Simulation summary

## BaSrRu$_2$O$_6$ (#123)
DFT-PBE results
average DOS within approximately ±0.2 eV of the Fermi level: 0.473 states/eV per atom
DOS spin polarization near E$_F$: -2.17 %
highest spin magnetic moment among all atomic sites: 1.280 μ_B

## WMo2VSe8 (P-6m2)
PBE+D3(BJ) results
average DOS within approximately ±0.4 eV of the Fermi level: 0.173 states/eV per atom
DOS spin polarization near E$_F$: -21.56 %
highest spin magnetic moment among all atomic sites: 0.789 μ_B